DFT results

- Al2PAs (#156), +3% uniaxial strain along [0001]: DFT (PBE) hole mass (harmonic mean over directions) 0.351 m_e